Relaxed structures from a DFT study of these cases:
- tetrakis(dimethylamido)hafnium adsorbed on a full inhibitor layer of (dimethylamino)trimethylsilane (bound by SiMe3(NMe2) → SiC5H14N* + ½ H2; 1.9 per nm²) on bare Ir(111)
- the reaction Hf(NMe2)4 → C8H23HfN4* + H* (by C-H scission; Hf(NMe2)4 = tetrakis(dimethylamido)hafnium) at a full inhibitor layer of (dimethylamino)trimethylsilane (bound by SiMe3(NMe2) → SiC5H14N* + ½ H2; 1.9 per nm²) on bare Ir(111)
- the reaction [C5H14NSi]* + Hf(NMe2)4 → NMe2* + [C5H14NSi]Hf(NMe2)3* (Hf(NMe2)4 = tetrakis(dimethylamido)hafnium) at a full inhibitor layer of (dimethylamino)trimethylsilane (bound by SiMe3(NMe2) → SiC5H14N* + ½ H2; 1.9 per nm²) on bare Ir(111)
- tetrakis(dimethylamido)hafnium adsorbed on a full inhibitor layer of (dimethylamino)trimethylsilane (bound by SiMe3(NMe2) → SiC5H14N* + ½ H2; 1.9 per nm²), less one molecule per cell, on bare Ir(111)
- the reaction Hf(NMe2)4 → C8H23HfN4* + H* (by C-H scission; Hf(NMe2)4 = tetrakis(dimethylamido)hafnium) at a full inhibitor layer of (dimethylamino)trimethylsilane (bound by SiMe3(NMe2) → SiC5H14N* + ½ H2; 1.9 per nm²), less one molecule per cell, on bare Ir(111)

They can include metastable forms and reference structures, such as a clean host or a free molecule. Learned potentials proposed many of the starting structures, and made any amorphous part.

A slab (C23H66HfIr100N7Si3), relaxed in r2SCAN+rVV10 with the first 50 atoms held:
200
Lattice="13.5546 0 0 -6.7773 11.7386 0 0 0 30" pbc="T T F"
Ir 0 1.565 6
Ir 2.711 1.565 6
Ir 5.422 1.565 6
Ir 8.133 1.565 6
Ir 10.844 1.565 6
Ir -1.355 3.913 6
Ir 1.356 3.913 6
Ir 4.066 3.913 6
Ir 6.777 3.913 6
Ir 9.488 3.913 6
Ir -2.711 6.261 6
Ir 0 6.261 6
Ir 2.711 6.261 6
Ir 5.422 6.261 6
Ir 8.133 6.261 6
Ir -4.066 8.608 6
Ir -1.355 8.608 6
Ir 1.356 8.608 6
Ir 4.066 8.608 6
Ir 6.777 8.608 6
Ir -5.422 10.956 6
Ir -2.711 10.956 6
Ir 0 10.956 6
Ir 2.711 10.956 6
Ir 5.422 10.956 6
Ir 1.355 0.783 8.213
Ir 4.066 0.783 8.213
Ir 6.777 0.783 8.213
Ir 9.488 0.783 8.213
Ir 12.199 0.783 8.213
Ir 0 3.13 8.213
Ir 2.711 3.13 8.213
Ir 5.422 3.13 8.213
Ir 8.133 3.13 8.213
Ir 10.844 3.13 8.213
Ir -1.356 5.478 8.213
Ir 1.355 5.478 8.213
Ir 4.066 5.478 8.213
Ir 6.777 5.478 8.213
Ir 9.488 5.478 8.213
Ir -2.711 7.826 8.213
Ir 0 7.826 8.213
Ir 2.711 7.826 8.213
Ir 5.422 7.826 8.213
Ir 8.133 7.826 8.213
Ir -4.066 10.174 8.213
Ir -1.355 10.174 8.213
Ir 1.355 10.174 8.213
Ir 4.066 10.174 8.213
Ir 6.777 10.174 8.213
Ir 0.002 0.004 10.379
Ir 2.722 0.008 10.431
Ir 10.845 0.008 10.396
Ir 1.362 2.342 10.402
Ir 4.059 2.342 10.399
Ir 6.776 2.345 10.385
Ir 9.503 2.344 10.399
Ir -1.358 2.356 10.435
Ir -2.7 4.682 10.407
Ir -0.014 4.683 10.413
Ir 2.717 4.697 10.382
Ir 5.42 4.714 10.412
Ir 8.134 4.693 10.383
Ir -4.064 7.043 10.376
Ir -1.353 7.041 10.372
Ir 1.364 7.044 10.379
Ir 4.077 7.049 10.435
Ir 6.764 7.039 10.395
Ir -5.422 9.395 10.383
Ir -2.71 9.409 10.406
Ir 0.002 9.394 10.382
Ir 2.724 9.387 10.405
Ir 5.413 9.387 10.399
Ir -1.374 11.734 10.41
Ir 1.361 11.737 10.381
Ir 0.017 1.551 12.549
Ir 5.449 1.581 12.549
Ir 1.368 3.927 12.543
Ir 4.064 3.92 12.548
Ir 9.477 3.916 12.548
Ir -2.716 6.282 12.545
Ir 8.154 6.253 12.542
Ir -4.08 8.587 12.547
Ir -1.34 8.594 12.547
Ir 6.794 8.622 12.543
Ir 0.018 10.948 12.549
Ir 2.689 10.963 12.545
Ir 5.438 10.959 12.539
Ir 8.118 1.562 12.558
Ir 6.791 3.897 12.553
Ir 0.008 6.278 12.553
Ir 2.692 6.254 12.558
Ir 1.339 8.601 12.557
Ir -5.439 10.947 12.557
Ir 10.845 1.547 12.677
Ir 2.721 1.587 12.699
Ir -1.354 3.934 12.715
Ir 5.44 6.257 12.71
Ir 4.063 8.631 12.669
Ir -2.706 10.927 12.706
C 10.891 1.332 14.777
C 2.936 1.747 14.801
C 4.028 8.851 14.768
H 9.186 4.554 14.925
H 7.683 6.35 14.936
H -5.902 10.475 14.88
H 3.92 2.182 15.024
N -1.3 3.986 14.987
H 0.808 4.016 14.965
H 2.557 5.523 14.975
N 5.565 6.281 14.972
H -0.537 10.726 14.962
N -2.647 10.816 14.974
H 11.737 0.697 15.069
H 9.987 0.798 15.084
H 6.901 7.926 15.148
H -1.968 8.817 15.107
H -3.729 8.995 15.119
H 3.067 9.294 15.053
H 4.804 9.563 15.078
H 5.582 0.614 15.186
H 0.092 2.407 15.176
H 2.209 2.451 15.208
H 6.376 4.338 15.172
H 4.607 4.402 15.182
H -2.342 5.828 15.153
H -0.578 5.966 15.154
C 6.848 6.869 15.424
C -0.001 3.46 15.454
C 5.51 4.911 15.523
C -1.421 5.365 15.513
C -2.794 9.433 15.48
C -1.332 11.303 15.452
Si 2.837 0.149 15.702
Si 10.944 2.92 15.696
Si 4.206 7.277 15.697
H 8.519 3.191 15.805
C 9.358 3.891 15.781
C 2.686 6.202 15.824
C -5.578 10.994 15.79
H 1.593 11.205 15.805
H 1.794 6.834 15.857
H -6.357 11.726 16.029
H 0.438 9.052 16.328
H 0.096 3.575 16.541
H 6.953 6.76 16.51
H -1.236 11.172 16.536
H 5.526 4.947 16.619
H -1.411 5.354 16.612
H -2.775 9.428 16.579
H -5.548 10.261 16.604
H 9.33 4.499 16.692
H 2.72 5.6 16.739
H 6.914 1.83 16.76
H 2.956 10.708 16.83
C 1.962 11.18 16.843
H 8.891 0.486 17.156
H 5.41 2.626 17.242
H 1.707 8.529 17.437
C 0.794 9.137 17.367
C 3.265 0.39 17.52
C 11.405 2.565 17.49
C 4.71 7.673 17.471
H 5.52 8.404 17.523
H 12.247 1.876 17.585
C 6.442 2.404 17.562
H 6.967 3.368 17.641
H 4.203 0.912 17.709
N 1.04 10.509 17.739
H 2.458 0.977 17.972
H 10.541 2.086 17.963
H 3.843 8.116 17.97
H 0.043 8.696 18.026
H -1.926 3.463 18.073
H 4.998 6.795 18.055
H -3.479 11.176 18.058
N 6.478 1.681 18.808
Hf 0.604 11.668 19.331
H 3.354 10.317 19.486
H 4.788 2.618 19.681
H 4.431 11.713 19.661
C 5.855 2.43 19.881
H 6.339 3.407 20.036
C 3.572 11.189 20.109
N 9.191 0.311 20.208
H -2.378 11.568 20.208
H 10.296 2.083 20.568
H -2.553 9.86 20.634
N -0.565 10.584 20.596
H 5.912 1.88 20.829
C -1.977 10.774 20.843
C 9.473 1.49 20.998
H 8.596 2.142 21.054
H 3.896 10.823 21.096
H -0.482 8.581 21.275
H 1.069 9.437 21.251
C -0.001 9.556 21.446
H -2.176 11.047 21.891
H 9.763 1.234 22.029
H -0.117 9.795 22.514

A slab (C23H66HfIr100N7Si3), relaxed in r2SCAN+rVV10 with the first 50 atoms held:
200
Lattice="13.5546 0 0 -6.7773 11.7386 0 0 0 30" pbc="T T F"
Ir 0 1.565 6
Ir 2.711 1.565 6
Ir 5.422 1.565 6
Ir 8.133 1.565 6
Ir 10.844 1.565 6
Ir -1.355 3.913 6
Ir 1.356 3.913 6
Ir 4.066 3.913 6
Ir 6.777 3.913 6
Ir 9.488 3.913 6
Ir -2.711 6.261 6
Ir 0 6.261 6
Ir 2.711 6.261 6
Ir 5.422 6.261 6
Ir 8.133 6.261 6
Ir -4.066 8.608 6
Ir -1.355 8.608 6
Ir 1.356 8.608 6
Ir 4.066 8.608 6
Ir 6.777 8.608 6
Ir -5.422 10.956 6
Ir -2.711 10.956 6
Ir 0 10.956 6
Ir 2.711 10.956 6
Ir 5.422 10.956 6
Ir 1.355 0.783 8.213
Ir 4.066 0.783 8.213
Ir 6.777 0.783 8.213
Ir 9.488 0.783 8.213
Ir 12.199 0.783 8.213
Ir 0 3.13 8.213
Ir 2.711 3.13 8.213
Ir 5.422 3.13 8.213
Ir 8.133 3.13 8.213
Ir 10.844 3.13 8.213
Ir -1.356 5.478 8.213
Ir 1.355 5.478 8.213
Ir 4.066 5.478 8.213
Ir 6.777 5.478 8.213
Ir 9.488 5.478 8.213
Ir -2.711 7.826 8.213
Ir 0 7.826 8.213
Ir 2.711 7.826 8.213
Ir 5.422 7.826 8.213
Ir 8.133 7.826 8.213
Ir -4.066 10.174 8.213
Ir -1.355 10.174 8.213
Ir 1.355 10.174 8.213
Ir 4.066 10.174 8.213
Ir 6.777 10.174 8.213
Ir 0.002 0.004 10.381
Ir 2.721 0.009 10.433
Ir 10.845 0.008 10.397
Ir 1.362 2.343 10.403
Ir 4.06 2.343 10.399
Ir 6.776 2.346 10.387
Ir 9.502 2.345 10.4
Ir -1.358 2.355 10.436
Ir -2.699 4.683 10.408
Ir -0.014 4.683 10.414
Ir 2.717 4.696 10.383
Ir 5.42 4.714 10.413
Ir 8.134 4.694 10.384
Ir -4.064 7.043 10.377
Ir -1.353 7.042 10.373
Ir 1.363 7.044 10.38
Ir 4.076 7.05 10.436
Ir 6.763 7.039 10.396
Ir -5.422 9.395 10.385
Ir -2.71 9.409 10.408
Ir 0.002 9.394 10.383
Ir 2.723 9.387 10.406
Ir 5.413 9.387 10.4
Ir -1.374 11.734 10.411
Ir 1.361 11.737 10.382
Ir 1.368 3.927 12.545
Ir 4.064 3.921 12.55
Ir 9.476 3.916 12.547
Ir -2.715 6.284 12.546
Ir 8.152 6.254 12.544
Ir 6.794 8.622 12.545
Ir 2.689 10.963 12.546
Ir 5.437 10.96 12.542
Ir 0.016 1.55 12.55
Ir 5.45 1.583 12.55
Ir 8.118 1.562 12.56
Ir 6.79 3.897 12.556
Ir 0.007 6.279 12.556
Ir 2.691 6.253 12.559
Ir -4.079 8.587 12.55
Ir -1.339 8.595 12.551
Ir 1.34 8.601 12.559
Ir -5.44 10.946 12.558
Ir 0.018 10.948 12.553
Ir 10.842 1.546 12.683
Ir 2.721 1.588 12.7
Ir -1.355 3.934 12.714
Ir 5.438 6.257 12.712
Ir 4.063 8.63 12.67
Ir -2.705 10.929 12.704
C 10.864 1.336 14.785
C 2.94 1.751 14.799
C 4.028 8.852 14.768
H 9.22 4.619 14.919
H 7.675 6.362 14.94
H -5.887 10.471 14.862
H 3.926 2.183 15.02
N -1.302 3.98 14.983
H 0.806 3.979 14.964
H 2.522 5.553 14.97
N 5.557 6.283 14.979
H 3.068 9.299 15.047
H -0.529 10.736 14.965
N -2.639 10.824 14.98
H 11.701 0.694 15.087
H 9.95 0.814 15.088
H -1.958 8.827 15.112
H -3.719 9.001 15.128
H 4.806 9.563 15.077
H 5.59 0.624 15.192
H 0.067 2.379 15.169
H 2.216 2.457 15.21
H 6.369 4.34 15.174
H 4.599 4.406 15.193
H -2.312 5.84 15.157
H -0.547 5.946 15.151
H 6.886 7.933 15.155
C 6.838 6.876 15.432
C -0.012 3.432 15.451
C 5.505 4.912 15.53
C -1.398 5.359 15.513
C -2.785 9.442 15.486
C -1.324 11.313 15.457
Si 2.838 0.153 15.698
Si 10.924 2.934 15.689
H 8.495 3.231 15.708
Si 4.198 7.28 15.701
C 9.344 3.918 15.752
C 2.67 6.217 15.829
C -5.576 10.996 15.774
H 1.788 6.86 15.885
H 1.599 11.099 15.904
H -6.361 11.725 15.998
H 0.087 3.542 16.538
H 6.946 6.766 16.517
H 0.313 9.041 16.51
H -1.226 11.184 16.541
H 5.528 4.942 16.627
H -1.384 5.347 16.611
H -2.763 9.437 16.585
H -5.555 10.266 16.59
H 9.284 4.486 16.686
H 2.71 5.599 16.733
H 7.168 1.738 16.879
H 2.941 10.509 16.906
C 1.991 11.064 16.934
H 5.576 2.476 17.077
H 9.022 0.357 17.218
C 3.243 0.405 17.52
C 11.37 2.594 17.489
C 4.69 7.68 17.477
H 5.499 8.411 17.537
C 0.699 9.128 17.538
H 12.201 1.894 17.599
C 6.555 2.331 17.565
H 1.57 8.459 17.606
H 4.215 0.854 17.726
H 7.018 3.326 17.651
H 2.476 1.068 17.935
N 1.045 10.488 17.87
H 10.493 2.135 17.96
H 3.817 8.123 17.968
H -1.954 3.496 18.062
H 4.972 6.801 18.064
H -3.6 11.206 18.079
H -0.064 8.748 18.223
N 6.431 1.687 18.851
H 4.579 2.605 19.319
Hf 7.459 0.005 19.424
H -1.827 10.636 19.399
H 11.259 0.289 19.598
H 3.47 10.572 19.574
C 5.588 2.459 19.74
H 6.005 3.461 19.928
C 3.67 11.498 20.121
N 9.249 0.569 20.212
H 10.275 2.411 20.422
H -1.789 9.285 20.543
C -1.665 10.375 20.454
H 5.476 1.956 20.704
C 9.49 1.813 20.911
H 8.582 2.421 20.943
N -0.354 10.811 20.891
H -2.475 10.851 21.027
H 4.05 11.223 21.116
H 9.815 1.639 21.948
C -0.092 10.502 22.275
H -0.146 9.419 22.466
H 0.905 10.845 22.554
H -0.821 10.983 22.946

A slab (C23H66HfIr100N7Si3), relaxed in r2SCAN+rVV10 with the first 50 atoms held:
200
Lattice="13.5546 0 0 -6.7773 11.7386 0 0 0 30" pbc="T T F"
Ir 0 1.565 6
Ir 2.711 1.565 6
Ir 5.422 1.565 6
Ir 8.133 1.565 6
Ir 10.844 1.565 6
Ir -1.355 3.913 6
Ir 1.356 3.913 6
Ir 4.066 3.913 6
Ir 6.777 3.913 6
Ir 9.488 3.913 6
Ir -2.711 6.261 6
Ir 0 6.261 6
Ir 2.711 6.261 6
Ir 5.422 6.261 6
Ir 8.133 6.261 6
Ir -4.066 8.608 6
Ir -1.355 8.608 6
Ir 1.356 8.608 6
Ir 4.066 8.608 6
Ir 6.777 8.608 6
Ir -5.422 10.956 6
Ir -2.711 10.956 6
Ir 0 10.956 6
Ir 2.711 10.956 6
Ir 5.422 10.956 6
Ir 1.355 0.783 8.213
Ir 4.066 0.783 8.213
Ir 6.777 0.783 8.213
Ir 9.488 0.783 8.213
Ir 12.199 0.783 8.213
Ir 0 3.13 8.213
Ir 2.711 3.13 8.213
Ir 5.422 3.13 8.213
Ir 8.133 3.13 8.213
Ir 10.844 3.13 8.213
Ir -1.356 5.478 8.213
Ir 1.355 5.478 8.213
Ir 4.066 5.478 8.213
Ir 6.777 5.478 8.213
Ir 9.488 5.478 8.213
Ir -2.711 7.826 8.213
Ir 0 7.826 8.213
Ir 2.711 7.826 8.213
Ir 5.422 7.826 8.213
Ir 8.133 7.826 8.213
Ir -4.066 10.174 8.213
Ir -1.355 10.174 8.213
Ir 1.355 10.174 8.213
Ir 4.066 10.174 8.213
Ir 6.777 10.174 8.213
Ir -0.003 0.006 10.377
Ir 2.717 0.011 10.418
Ir 10.84 0.003 10.403
Ir 1.357 2.345 10.397
Ir 4.059 2.341 10.394
Ir 6.776 2.338 10.375
Ir 9.505 2.339 10.394
Ir -1.359 2.357 10.432
Ir -2.7 4.684 10.399
Ir -0.012 4.688 10.404
Ir 2.715 4.701 10.374
Ir 5.421 4.708 10.4
Ir 8.136 4.69 10.376
Ir -4.062 7.045 10.369
Ir -1.343 7.046 10.37
Ir 6.763 7.04 10.388
Ir 1.369 7.058 10.401
Ir 4.074 7.052 10.446
Ir -5.423 9.395 10.379
Ir -2.707 9.41 10.404
Ir 0.016 9.385 10.398
Ir 2.725 9.377 10.435
Ir 5.41 9.386 10.397
Ir -1.376 11.726 10.417
Ir 1.365 11.727 10.38
Ir 0.01 1.56 12.548
Ir 5.443 1.576 12.548
Ir 8.119 1.565 12.549
Ir 1.359 3.931 12.537
Ir 4.062 3.926 12.537
Ir 6.795 3.88 12.533
Ir 9.48 3.913 12.541
Ir -2.72 6.285 12.535
Ir -0.014 6.272 12.542
Ir 8.162 6.253 12.525
Ir -4.081 8.595 12.541
Ir -1.37 8.598 12.539
Ir 6.804 8.623 12.535
Ir -5.44 10.951 12.547
Ir -0.002 10.974 12.54
Ir 5.436 10.964 12.541
Ir 2.701 6.204 12.577
Ir 2.704 10.978 12.554
Ir 2.71 1.595 12.673
Ir 10.848 1.558 12.693
Ir -1.356 3.946 12.709
Ir 5.478 6.226 12.7
Ir 4.145 8.629 12.748
Ir -2.738 10.943 12.718
Ir 1.281 8.646 12.801
H 2.681 7.799 13.534
H 2.545 10.836 14.722
C 10.917 1.406 14.8
C 2.884 1.845 14.761
H 7.897 6.124 14.771
H 8.977 4.284 14.914
C 0.77 8.636 14.897
C 4.474 8.742 14.85
H -0.313 8.84 14.856
H -6.113 10.632 14.922
H 3.9 2.192 14.994
N -1.335 4.095 14.976
H 6.505 4.113 14.997
H 0.77 4.243 14.96
H -2.493 5.872 15.034
N 5.782 6.101 14.964
N -2.881 10.864 15.034
H 11.727 0.73 15.096
H 9.987 0.938 15.125
H 2.22 2.629 15.127
H 2.493 5.844 15.069
H -0.741 6.117 15.132
H -4.103 9.133 15.113
H 5.387 9.311 15.061
H -0.802 10.655 15.105
H 0.139 2.61 15.25
H 4.75 4.265 15.152
H 0.876 7.597 15.214
H 7.174 7.693 15.168
H -2.369 8.818 15.225
H 0.962 11.465 15.183
H 5.422 0.57 15.345
H 3.645 9.312 15.273
C 5.7 4.708 15.448
C 7.109 6.62 15.359
C -0.01 3.668 15.474
C -1.565 5.474 15.457
C -3.164 9.501 15.535
C 1.77 10.815 15.538
C -1.565 11.263 15.58
Si 2.652 0.287 15.696
Si 10.974 2.987 15.718
Si 4.538 7.148 15.779
C -5.801 11.205 15.802
C 9.331 3.849 15.855
N 1.421 9.467 15.874
H 0.215 0.238 15.961
C 2.977 6.156 16.001
H 8.586 3.104 16.156
H 7.299 6.412 16.418
H 2.252 11.316 16.4
H 5.809 4.675 16.542
H 0.076 3.839 16.554
H 9.354 4.636 16.613
H 3.19 5.258 16.589
H -1.623 5.489 16.554
H 2.274 6.762 16.58
H -3.225 9.504 16.633
H -5.817 10.54 16.672
H -1.518 11.099 16.664
H 4.521 10.656 16.865
C 3.055 0.627 17.505
C 11.494 2.719 17.511
C 5.16 7.412 17.537
H -0.446 7.653 17.486
H 3.97 1.203 17.649
H -1.172 2.096 17.621
H 6.074 8.005 17.584
H 0.326 6.078 17.69
H 2.227 1.222 17.906
Hf 1.599 9.49 17.926
H 10.67 2.212 18.023
H -1.886 3.658 18.046
H 5.342 6.462 18.048
C 4.578 10.729 17.952
H 7.961 0.731 18.081
H 4.395 7.948 18.107
H -3.661 11.461 18.115
H 11.519 0.043 18.218
H 6.211 0.916 18.249
C 0.075 7.012 18.213
H 5.47 10.173 18.273
N 3.383 10.207 18.574
C 7.1 0.438 18.689
N 1.258 7.669 18.73
N 0.193 10.735 18.752
H -0.645 6.768 19.01
H 2.328 5.907 19.182
H -1.876 10.737 19.209
H -1.002 9.257 19.645
C -0.92 10.345 19.589
H 7.24 0.877 19.689
C 1.985 6.838 19.659
H 2.865 7.364 20.034
C 3.451 10.301 20.022
H 4.279 9.7 20.429
H 3.598 11.338 20.356
H 1.363 6.555 20.52
H 2.523 9.94 20.483
H -0.809 10.725 20.617

A slab (C23H66HfIr100N7Si3), relaxed in r2SCAN+rVV10 with the first 50 atoms held:
200
Lattice="13.5546 0 0 -6.7773 11.7386 0 0 0 30" pbc="T T F"
Ir 0 1.565 6
Ir 2.711 1.565 6
Ir 5.422 1.565 6
Ir 8.133 1.565 6
Ir 10.844 1.565 6
Ir -1.355 3.913 6
Ir 1.356 3.913 6
Ir 4.066 3.913 6
Ir 6.777 3.913 6
Ir 9.488 3.913 6
Ir -2.711 6.261 6
Ir 0 6.261 6
Ir 2.711 6.261 6
Ir 5.422 6.261 6
Ir 8.133 6.261 6
Ir -4.066 8.608 6
Ir -1.355 8.608 6
Ir 1.356 8.608 6
Ir 4.066 8.608 6
Ir 6.777 8.608 6
Ir -5.422 10.956 6
Ir -2.711 10.956 6
Ir 0 10.956 6
Ir 2.711 10.956 6
Ir 5.422 10.956 6
Ir 1.355 0.783 8.213
Ir 4.066 0.783 8.213
Ir 6.777 0.783 8.213
Ir 9.488 0.783 8.213
Ir 12.199 0.783 8.213
Ir 0 3.13 8.213
Ir 2.711 3.13 8.213
Ir 5.422 3.13 8.213
Ir 8.133 3.13 8.213
Ir 10.844 3.13 8.213
Ir -1.356 5.478 8.213
Ir 1.355 5.478 8.213
Ir 4.066 5.478 8.213
Ir 6.777 5.478 8.213
Ir 9.488 5.478 8.213
Ir -2.711 7.826 8.213
Ir 0 7.826 8.213
Ir 2.711 7.826 8.213
Ir 5.422 7.826 8.213
Ir 8.133 7.826 8.213
Ir -4.066 10.174 8.213
Ir -1.355 10.174 8.213
Ir 1.355 10.174 8.213
Ir 4.066 10.174 8.213
Ir 6.777 10.174 8.213
Ir -0.003 0.006 10.378
Ir 2.717 0.012 10.418
Ir 10.84 0.002 10.402
Ir 1.357 2.346 10.398
Ir 4.06 2.341 10.394
Ir 6.776 2.338 10.377
Ir 9.505 2.339 10.394
Ir -1.359 2.357 10.432
Ir -2.699 4.683 10.4
Ir -0.013 4.688 10.404
Ir 2.716 4.7 10.374
Ir 5.422 4.708 10.4
Ir 8.136 4.691 10.377
Ir -4.061 7.044 10.37
Ir -1.342 7.047 10.371
Ir 6.762 7.039 10.388
Ir 1.369 7.058 10.402
Ir 4.073 7.052 10.448
Ir -5.423 9.394 10.38
Ir -2.707 9.41 10.405
Ir 0.017 9.384 10.399
Ir 2.725 9.377 10.435
Ir 5.409 9.385 10.397
Ir -1.376 11.725 10.42
Ir 1.365 11.726 10.381
Ir 0.011 1.561 12.548
Ir 5.445 1.576 12.549
Ir 1.357 3.932 12.537
Ir 4.062 3.928 12.537
Ir 6.794 3.88 12.535
Ir 9.479 3.911 12.54
Ir -2.72 6.285 12.536
Ir -0.014 6.272 12.542
Ir 8.161 6.252 12.525
Ir -4.081 8.596 12.542
Ir -1.37 8.598 12.54
Ir 6.804 8.624 12.536
Ir -5.441 10.952 12.548
Ir -0.001 10.973 12.542
Ir 5.435 10.964 12.541
Ir 8.12 1.564 12.551
Ir 2.7 6.204 12.577
Ir 2.703 10.978 12.553
Ir 2.711 1.597 12.676
Ir 10.848 1.555 12.698
Ir -1.358 3.947 12.711
Ir 5.479 6.227 12.703
Ir -2.739 10.944 12.719
Ir 1.28 8.648 12.81
Ir 4.146 8.632 12.752
H 2.681 7.8 13.537
C 10.958 1.39 14.801
C 2.887 1.848 14.763
H 7.899 6.128 14.782
H 2.542 10.843 14.78
H 8.979 4.273 14.921
C 0.763 8.625 14.905
C 4.472 8.746 14.853
H -0.321 8.826 14.858
H -6.12 10.651 14.918
H 3.904 2.192 14.996
N -1.345 4.095 14.978
H 6.517 4.123 15.007
H 0.757 4.277 14.968
H -2.528 5.854 15.038
N 5.783 6.107 14.965
N -2.888 10.865 15.036
H 11.806 0.753 15.078
H 10.061 0.874 15.146
H 2.224 2.634 15.13
H 4.758 4.266 15.143
H 2.49 5.848 15.055
H -0.78 6.126 15.142
H -4.118 9.14 15.115
H 5.387 9.312 15.066
H -0.814 10.631 15.118
H 0.151 2.631 15.241
H 0.871 7.584 15.217
H 7.174 7.7 15.165
H -2.385 8.817 15.224
H 0.933 11.442 15.182
H 5.429 0.557 15.332
H 3.645 9.318 15.277
C 5.704 4.713 15.449
C 7.108 6.628 15.363
C -0.014 3.685 15.476
C -1.595 5.469 15.462
C -3.176 9.502 15.535
C 1.742 10.809 15.563
C -1.571 11.256 15.581
Si 2.649 0.292 15.699
Si 10.976 2.97 15.718
Si 4.533 7.15 15.778
C -5.804 11.213 15.804
C 9.32 3.809 15.852
N 1.405 9.454 15.889
H 0.215 0.246 15.976
C 2.975 6.15 15.99
H 8.579 3.045 16.111
H 7.293 6.427 16.424
H 2.176 11.321 16.445
H 5.8 4.68 16.544
H 0.068 3.847 16.557
H 9.322 4.568 16.639
H 3.193 5.246 16.567
H -1.657 5.481 16.558
H 2.272 6.748 16.577
H -3.236 9.505 16.634
H -5.818 10.538 16.667
H -1.529 11.107 16.667
H 4.451 10.76 16.866
C 3.053 0.635 17.508
C 11.499 2.709 17.512
C 5.142 7.416 17.54
H -0.456 7.608 17.487
H -1.164 2.088 17.619
H 6.053 8.012 17.594
H 3.979 1.194 17.652
H 0.333 6.036 17.66
H 2.235 1.249 17.901
Hf 1.587 9.456 17.939
H 10.679 2.198 18.026
H -1.883 3.649 18.045
C 4.546 10.749 17.954
H 5.319 6.468 18.057
H 4.367 7.954 18.095
H -3.683 11.472 18.124
H 7.983 0.703 18.24
C 0.078 6.961 18.199
H 5.446 10.168 18.2
H 11.5 0.039 18.295
H 6.221 0.88 18.276
N 3.37 10.187 18.575
N 1.262 7.618 18.714
C 7.077 0.39 18.768
N 0.175 10.687 18.779
H -0.63 6.699 19.001
H 2.34 5.852 19.126
H -1.916 10.653 19.13
C -0.974 10.261 19.545
C 2.002 6.775 19.622
H -1.045 9.172 19.567
H 7.136 0.798 19.791
H 2.886 7.296 19.994
C 3.468 10.202 20.023
H 4.302 9.578 20.381
H 3.625 11.221 20.409
H 1.39 6.478 20.486
H 2.548 9.82 20.484
H -0.919 10.612 20.589
